Computed values

With rev-vdW-DF2, we obtain for the transition state for diffusion of N into the Mo/Si-terminated tetragonal MoSi2(110) surface (the most weakly bound atom of an adsorbed layer of 5.6 N atoms/nm² (3 per cell), with the others left on the surface, between its most stable site on the surface and that up to 2.15 Å deep) (remark: the saddle leads to a state with another adatom moved) a z(N) − z(top atoms of clean surface) of 0.94 Å, a nearest-neighbor N–Si distance of 1.69 Å, a nearest-neighbor N–Mo distance of 2.20 Å, a distance from N to its nearest N neighbor in the adlayer of 2.64 Å and a Bader charge on N of -1.91 e. With rev-vdW-DF2, we obtain for subsurface interstitial N under the Al-terminated Al3Ti(110) surface (the most weakly bound atom of an adsorbed layer of 10.0 N atoms/nm² (7 per cell), with the others left on the surface, most stable site 2.15 to 5 Å deep) (remark: the layer reconstructs the surface, and other reconstructions may be lower; a whole plane shifted sideways, so it may depend on the slab's size) a z(N) − z(top atoms of clean surface) of -2.51 Å, a nearest-neighbor N–Al distance of 1.91 Å, a nearest-neighbor N–Ti distance of 2.04 Å, a distance from N to its nearest N neighbor in the adlayer of 3.12 Å and a Bader charge on N of -2.29 e. Calculations on the transition state for diffusion of N into the Al/Ir-terminated IrAl(110) surface (the most weakly bound atom of an adsorbed layer of 5.9 N atoms/nm² (3 per cell), with the others left on the surface, between its most stable site up to 2.15 Å deep and that 2.15 to 4.3 Å deep) with rev-vdW-DF2 (remark: the layer reconstructs the surface, and other reconstructions may be lower) yield a z(N) − z(top atoms of clean surface) of -3.89 Å, a nearest-neighbor N–Al distance of 1.84 Å, a nearest-neighbor N–Ir distance of 1.93 Å, a distance from N to its nearest N neighbor in the adlayer of 5.36 Å and a Bader charge on N of -1.66 e. Calculations on N at a subsurface interstitial site of Ru(101̄1) (N adlayer at 10.6 at./nm² (7 at./cell), most weakly held atom buried at its energetically preferred site no more than 2.15 Å down, rest of the layer still on the surface) with rev-vdW-DF2 yield a z(N) − z(top atoms of clean surface) of -0.84 Å, a nearest-neighbor N–Ru distance of 1.87 Å, a distance from N to its nearest N neighbor in the adlayer of 3.31 Å and a Bader charge on N of -0.94 e. Calculations on subsurface interstitial N under the stepped Mo(321) surface (the most weakly bound atom of an adsorbed layer of 5.4 N atoms/nm² (3 per cell), with the others left on the surface, most stable site 2.15 to 4.3 Å deep) with rev-vdW-DF2 (remark: a whole plane shifted sideways, so it may depend on the slab's size) yield a z(N) − z(top atoms of clean surface) of -3.48 Å, a nearest-neighbor N–Mo distance of 1.98 Å, a distance from N to its nearest N neighbor in the adlayer of 4.56 Å and a Bader charge on N of -1.44 e.